Simulation summary

transition-state theory on r²SCAN-D4//PBE0-D3(BJ) predicts that the gas-phase reaction V(OiPr)4 + NH3 → V(NH2)(OiPr)3 + iPrOH (remark: not checked against measurements; the barrier from the reactants' complex may be much higher) has a log10 of the rate per molecule in s⁻¹ under 100 Pa of the co-reactant (200 °C) of -5.0, a log10 of the rate per molecule in s⁻¹ under 100 Pa of the co-reactant (300 °C) of -3.8 and a log10 of the rate per molecule in s⁻¹ under 100 Pa of the co-reactant (400 °C) of -2.9.
transition-state theory on ωB97M-V predicts that the gas-phase reaction Ta(NtBu)(NEt2)3 + SiH4 → Ta(NtBu)H(NEt2)2 + SiH3(NEt2) (remark: not checked against measurements) has a log10 of the rate per molecule in s⁻¹ under 100 Pa of the co-reactant (200 °C) of -5.5, a log10 of the rate per molecule in s⁻¹ under 100 Pa of the co-reactant (300 °C) of -4.3 and a log10 of the rate per molecule in s⁻¹ under 100 Pa of the co-reactant (400 °C) of -3.5.
transition-state theory on r²SCAN-D4//ωB97M-V gives the gas-phase reaction Fe(acac)2 + H2O → Fe(OH)(acac) + Hacac (acac: acetylacetonato) (remark: not checked against measurements; the saddle lies below the separated products; the barrier from the reactants' complex may be much higher) a log10 of the rate per molecule in s⁻¹ under 100 Pa of the co-reactant (200 °C) of -1.8, a log10 of the rate per molecule in s⁻¹ under 100 Pa of the co-reactant (300 °C) of 0.2 and a log10 of the rate per molecule in s⁻¹ under 100 Pa of the co-reactant (400 °C) of 1.7.
transition-state theory on ωB97M-V//PBE0-D3(BJ) gives the gas-phase reaction ZrEt4 + H2O → ZrEt3(OH) + C2H6 (remark: not checked against measurements; the reactants first form a complex; the barrier from the reactants' complex may be much higher) a log10 of the rate per molecule in s⁻¹ under 100 Pa of the co-reactant (200 °C) of 3.5, a log10 of the rate per molecule in s⁻¹ under 100 Pa of the co-reactant (300 °C) of 3.2 and a log10 of the rate per molecule in s⁻¹ under 100 Pa of the co-reactant (400 °C) of 3.0.
transition-state theory on ωB97M-V//PBE0-D3(BJ) gives the gas-phase reaction Te(OMe)2 + H2O → Te(OH)(OMe) + MeOH (remark: not checked against measurements; the barrier from the reactants' complex may be much higher) a log10 of the rate per molecule in s⁻¹ under 100 Pa of the co-reactant (200 °C) of -3.8, a log10 of the rate per molecule in s⁻¹ under 100 Pa of the co-reactant (300 °C) of -2.7 and a log10 of the rate per molecule in s⁻¹ under 100 Pa of the co-reactant (400 °C) of -2.0.
transition-state theory on r²SCAN-D4//PBE0-D3(BJ) predicts that the gas-phase reaction NbCl5 + NH3 → NbCl4(NH2) + HCl (remark: not checked against measurements; the barrier from the reactants' complex may be much higher) has a log10 of the rate per molecule in s⁻¹ under 100 Pa of the co-reactant (200 °C) of -0.4, a log10 of the rate per molecule in s⁻¹ under 100 Pa of the co-reactant (300 °C) of 0.2 and a log10 of the rate per molecule in s⁻¹ under 100 Pa of the co-reactant (400 °C) of 0.6.
transition-state theory on PBE0-D3(BJ) gives the gas-phase reaction TaF5 + H2 → TaHF4 + HF (remark: not checked against measurements; the saddle lies below the separated products) a log10 of the rate per molecule in s⁻¹ under 100 Pa of the co-reactant (200 °C) of -11.2, a log10 of the rate per molecule in s⁻¹ under 100 Pa of the co-reactant (300 °C) of -8.5 and a log10 of the rate per molecule in s⁻¹ under 100 Pa of the co-reactant (400 °C) of -6.6.
transition-state theory on r²SCAN-D4//PBE0-D3(BJ) predicts that the gas-phase reaction SiMe2(NMe2)2 + NH3 → SiMe2(NH2)(NMe2) + HNMe2 (remark: not checked against measurements; the barrier from the reactants' complex may be much higher) has a log10 of the rate per molecule in s⁻¹ under 100 Pa of the co-reactant (200 °C) of -12.3, a log10 of the rate per molecule in s⁻¹ under 100 Pa of the co-reactant (300 °C) of -9.8 and a log10 of the rate per molecule in s⁻¹ under 100 Pa of the co-reactant (400 °C) of -8.0.
transition-state theory on ωB97M-V//PBE0-D3(BJ) gives the gas-phase reaction TaF5 + H2S → TaF4(SH) + HF (remark: not checked against measurements; the saddle lies below the separated products; the barrier from the reactants' complex may be much higher) a log10 of the rate per molecule in s⁻¹ under 100 Pa of the co-reactant (200 °C) of -1.6, a log10 of the rate per molecule in s⁻¹ under 100 Pa of the co-reactant (300 °C) of -0.9 and a log10 of the rate per molecule in s⁻¹ under 100 Pa of the co-reactant (400 °C) of -0.3.
transition-state theory on r²SCAN-D4//PBE0-D3(BJ) predicts that the gas-phase reaction Hf(OiPr)4 + HF → HfF(OiPr)3 + iPrOH (remark: not checked against measurements; the saddle lies below the separated products; the reactants first form a complex; the barrier from the reactants' complex may be much higher) has a log10 of the rate per molecule in s⁻¹ under 100 Pa of the co-reactant (200 °C) of 6.9, a log10 of the rate per molecule in s⁻¹ under 100 Pa of the co-reactant (300 °C) of 5.9 and a log10 of the rate per molecule in s⁻¹ under 100 Pa of the co-reactant (400 °C) of 5.2.
transition-state theory on r²SCAN-D4//PBE0-D3(BJ) predicts that the gas-phase reaction GaI3 + H2O → GaI2(OH) + HI (remark: not checked against measurements; the saddle lies below the separated products; the barrier from the reactants' complex may be much higher) has a log10 of the rate per molecule in s⁻¹ under 100 Pa of the co-reactant (200 °C) of -2.0, a log10 of the rate per molecule in s⁻¹ under 100 Pa of the co-reactant (300 °C) of -1.1 and a log10 of the rate per molecule in s⁻¹ under 100 Pa of the co-reactant (400 °C) of -0.4.
transition-state theory on ωB97M-V gives the gas-phase reaction Ir(C5Me5)(C2H4)2 + NH3 → Ir(NH2)(C2H4)2 + C5Me5H (remark: not checked against measurements; the saddle lies below the separated products; the barrier from the reactants' complex may be much higher) a log10 of the rate per molecule in s⁻¹ under 100 Pa of the co-reactant (200 °C) of -22.2, a log10 of the rate per molecule in s⁻¹ under 100 Pa of the co-reactant (300 °C) of -18.1 and a log10 of the rate per molecule in s⁻¹ under 100 Pa of the co-reactant (400 °C) of -15.1.
transition-state theory on PBE0-D3(BJ) gives the gas-phase reaction SiMe2(NMe2)2 + H2O → SiMe2(NMe2)(OH) + HNMe2 (remark: not checked against measurements; the barrier from the reactants' complex may be much higher) a log10 of the rate per molecule in s⁻¹ under 100 Pa of the co-reactant (200 °C) of -7.4, a log10 of the rate per molecule in s⁻¹ under 100 Pa of the co-reactant (300 °C) of -5.7 and a log10 of the rate per molecule in s⁻¹ under 100 Pa of the co-reactant (400 °C) of -4.6.
transition-state theory on CCSD(T)//PBE0-D3(BJ) predicts that the gas-phase reaction Ge(OMe)4 + HF → GeF(OMe)3 + MeOH (remark: not checked against measurements; the barrier from the reactants' complex may be much higher) has a log10 of the rate per molecule in s⁻¹ under 100 Pa of the co-reactant (200 °C) of -1.2, a log10 of the rate per molecule in s⁻¹ under 100 Pa of the co-reactant (300 °C) of -0.6 and a log10 of the rate per molecule in s⁻¹ under 100 Pa of the co-reactant (400 °C) of -0.1.
transition-state theory on ωB97M-V//PBE0-D3(BJ) predicts that the gas-phase reaction Zr(NMe2)4 + H2S → Zr(NMe2)3(SH) + HNMe2 (remark: not checked against measurements; the reactants first form a complex; the barrier from the reactants' complex may be much higher) has a log10 of the rate per molecule in s⁻¹ under 100 Pa of the co-reactant (200 °C) of 2.0, a log10 of the rate per molecule in s⁻¹ under 100 Pa of the co-reactant (300 °C) of 2.1 and a log10 of the rate per molecule in s⁻¹ under 100 Pa of the co-reactant (400 °C) of 2.1.
transition-state theory on ωB97M(2)//PBE0-D3(BJ) gives the gas-phase reaction SiH3(NSi2H6) + HF → SiH3F + disilazane (NSi2H6: disilylamido) (remark: not checked against measurements; the barrier from the reactants' complex may be much higher) a log10 of the rate per molecule in s⁻¹ under 100 Pa of the co-reactant (200 °C) of -4.2, a log10 of the rate per molecule in s⁻¹ under 100 Pa of the co-reactant (300 °C) of -2.9 and a log10 of the rate per molecule in s⁻¹ under 100 Pa of the co-reactant (400 °C) of -2.1.
transition-state theory on PBE0-D3(BJ) gives the gas-phase reaction Ta(OEt)5 + H2O → Ta(OH)(OEt)4 + EtOH (remark: not checked against measurements; the saddle lies below the separated products; the reactants first form a complex; the barrier from the reactants' complex may be much higher) a log10 of the rate per molecule in s⁻¹ under 100 Pa of the co-reactant (200 °C) of 3.2, a log10 of the rate per molecule in s⁻¹ under 100 Pa of the co-reactant (300 °C) of 3.0 and a log10 of the rate per molecule in s⁻¹ under 100 Pa of the co-reactant (400 °C) of 2.8.
transition-state theory on ωB97M(2)//PBE0-D3(BJ) predicts that the gas-phase reaction SiPh(OMe)3 + HF → SiPhF(OMe)2 + MeOH (remark: not checked against measurements; the barrier from the reactants' complex may be much higher) has a log10 of the rate per molecule in s⁻¹ under 100 Pa of the co-reactant (200 °C) of -4.2, a log10 of the rate per molecule in s⁻¹ under 100 Pa of the co-reactant (300 °C) of -3.1 and a log10 of the rate per molecule in s⁻¹ under 100 Pa of the co-reactant (400 °C) of -2.4.
transition-state theory on r²SCAN-D4//PBE0-D3(BJ) gives the gas-phase reaction WOF4 + SiH4 → W(O)HF3 + SiH3F (remark: not checked against measurements) a log10 of the rate per molecule in s⁻¹ under 100 Pa of the co-reactant (200 °C) of -7.7, a log10 of the rate per molecule in s⁻¹ under 100 Pa of the co-reactant (300 °C) of -5.8 and a log10 of the rate per molecule in s⁻¹ under 100 Pa of the co-reactant (400 °C) of -4.5.
transition-state theory on PBE0-D3(BJ) predicts that the gas-phase reaction SiMe(NMe2)3 + HF → SiMeF(NMe2)2 + HNMe2 (remark: not checked against measurements; the barrier from the reactants' complex may be much higher) has a log10 of the rate per molecule in s⁻¹ under 100 Pa of the co-reactant (200 °C) of -0.6, a log10 of the rate per molecule in s⁻¹ under 100 Pa of the co-reactant (300 °C) of -0.1 and a log10 of the rate per molecule in s⁻¹ under 100 Pa of the co-reactant (400 °C) of 0.2.
transition-state theory on PBE0-D3(BJ) predicts that the gas-phase reaction Rh(hfac)(C2H4)2 + H2 → RhH(C2H4)2 + Hhfac (hfac: hexafluoroacetylacetonato) (remark: not checked against measurements; the saddle lies below the separated products; oxidative addition wasn't searched) has a log10 of the rate per molecule in s⁻¹ under 100 Pa of the co-reactant (200 °C) of -6.1, a log10 of the rate per molecule in s⁻¹ under 100 Pa of the co-reactant (300 °C) of -4.2 and a log10 of the rate per molecule in s⁻¹ under 100 Pa of the co-reactant (400 °C) of -2.9.
transition-state theory on ωB97M(2)//PBE0-D3(BJ) predicts that the gas-phase reaction MnCp2 + H2O → MnCp(OH) + CpH (remark: not checked against measurements; the saddle lies below the separated products; a ground state's spin is unsure; the barrier from the reactants' complex may be much higher) has a log10 of the rate per molecule in s⁻¹ under 100 Pa of the co-reactant (200 °C) of -2.6, a log10 of the rate per molecule in s⁻¹ under 100 Pa of the co-reactant (300 °C) of -1.7 and a log10 of the rate per molecule in s⁻¹ under 100 Pa of the co-reactant (400 °C) of -1.1.
transition-state theory on PBE0-D3(BJ) gives the gas-phase reaction TiCp(NMe2)3 + H2O → TiCp(NMe2)2(OH) + HNMe2 (remark: not checked against measurements; the barrier from the reactants' complex may be much higher) a log10 of the rate per molecule in s⁻¹ under 100 Pa of the co-reactant (200 °C) of -1.7, a log10 of the rate per molecule in s⁻¹ under 100 Pa of the co-reactant (300 °C) of -1.2 and a log10 of the rate per molecule in s⁻¹ under 100 Pa of the co-reactant (400 °C) of -0.8.
transition-state theory on ωB97M-V//PBE0-D3(BJ) predicts that the gas-phase reaction Ge(dmamp)2 + H2O → Ge(OH)(dmamp) + Hdmamp (dmamp: 1-dimethylamino-2-methyl-2-propoxo) (remark: not checked against measurements; the barrier from the reactants' complex may be much higher) has a log10 of the rate per molecule in s⁻¹ under 100 Pa of the co-reactant (200 °C) of -4.6, a log10 of the rate per molecule in s⁻¹ under 100 Pa of the co-reactant (300 °C) of -3.5 and a log10 of the rate per molecule in s⁻¹ under 100 Pa of the co-reactant (400 °C) of -2.7.
transition-state theory on ωB97M-V//PBE0-D3(BJ) predicts that the gas-phase reaction TiBr4 + HF → TiFBr3 + HBr (remark: not checked against measurements; the barrier from the reactants' complex may be much higher) has a log10 of the rate per molecule in s⁻¹ under 100 Pa of the co-reactant (200 °C) of -0.5, a log10 of the rate per molecule in s⁻¹ under 100 Pa of the co-reactant (300 °C) of 0.3 and a log10 of the rate per molecule in s⁻¹ under 100 Pa of the co-reactant (400 °C) of 0.8.
transition-state theory on CCSD(T)//PBE0-D3(BJ) predicts that the gas-phase reaction MoO2(acac)2 + H2 → MoO2H(acac) + Hacac (acac: acetylacetonato) (remark: not checked against measurements) has a log10 of the rate per molecule in s⁻¹ under 100 Pa of the co-reactant (200 °C) of -12.1, a log10 of the rate per molecule in s⁻¹ under 100 Pa of the co-reactant (300 °C) of -9.2 and a log10 of the rate per molecule in s⁻¹ under 100 Pa of the co-reactant (400 °C) of -7.2.
transition-state theory on ωB97M-V//PBE0-D3(BJ) predicts that the gas-phase reaction Ir(allyl)(cod) + NH3 → Ir(NH2)(cod) + propene (cod: 1,5-cyclooctadiene) (remark: not checked against measurements; the saddle lies below the separated products; a species has a lower, rearranged form; the barrier from the reactants' complex may be much higher) has a log10 of the rate per molecule in s⁻¹ under 100 Pa of the co-reactant (200 °C) of -5.3, a log10 of the rate per molecule in s⁻¹ under 100 Pa of the co-reactant (300 °C) of -4.0 and a log10 of the rate per molecule in s⁻¹ under 100 Pa of the co-reactant (400 °C) of -3.1.
transition-state theory on PBE0-D3(BJ) gives the gas-phase reaction Si(OtBu)4 + HF → SiF(OtBu)3 + tBuOH (remark: not checked against measurements; the barrier from the reactants' complex may be much higher) a log10 of the rate per molecule in s⁻¹ under 100 Pa of the co-reactant (200 °C) of -6.2, a log10 of the rate per molecule in s⁻¹ under 100 Pa of the co-reactant (300 °C) of -4.6 and a log10 of the rate per molecule in s⁻¹ under 100 Pa of the co-reactant (400 °C) of -3.5.
transition-state theory on PBE0-D3(BJ) gives the gas-phase reaction Al(iPr)3 + HF → Al(iPr)2F + C3H8 (remark: not checked against measurements; the reactants first form a complex; the barrier from the reactants' complex may be much higher) a log10 of the rate per molecule in s⁻¹ under 100 Pa of the co-reactant (200 °C) of 5.1, a log10 of the rate per molecule in s⁻¹ under 100 Pa of the co-reactant (300 °C) of 4.6 and a log10 of the rate per molecule in s⁻¹ under 100 Pa of the co-reactant (400 °C) of 4.3.
transition-state theory on ωB97M-V//PBE0-D3(BJ) gives the gas-phase reaction MgEt2 + H2O → MgEt(OH) + C2H6 (remark: not checked against measurements; the reactants first form a complex; the barrier from the reactants' complex may be much higher) a log10 of the rate per molecule in s⁻¹ under 100 Pa of the co-reactant (200 °C) of 6.4, a log10 of the rate per molecule in s⁻¹ under 100 Pa of the co-reactant (300 °C) of 5.8 and a log10 of the rate per molecule in s⁻¹ under 100 Pa of the co-reactant (400 °C) of 5.4.
transition-state theory on CCSD(T)//PBE0-D3(BJ) gives the gas-phase reaction Si5H12 + H2O → Si(SiH3)3(OH) + SiH4 (remark: not checked against measurements; the barrier from the reactants' complex may be much higher) a log10 of the rate per molecule in s⁻¹ under 100 Pa of the co-reactant (200 °C) of -17.8, a log10 of the rate per molecule in s⁻¹ under 100 Pa of the co-reactant (300 °C) of -14.0 and a log10 of the rate per molecule in s⁻¹ under 100 Pa of the co-reactant (400 °C) of -11.3.
transition-state theory on PBE0-D3(BJ) gives the gas-phase reaction BF3 + H2O → BF2(OH) + HF (remark: not checked against measurements; the barrier from the reactants' complex may be much higher) a log10 of the rate per molecule in s⁻¹ under 100 Pa of the co-reactant (200 °C) of -3.7, a log10 of the rate per molecule in s⁻¹ under 100 Pa of the co-reactant (300 °C) of -2.5 and a log10 of the rate per molecule in s⁻¹ under 100 Pa of the co-reactant (400 °C) of -1.7.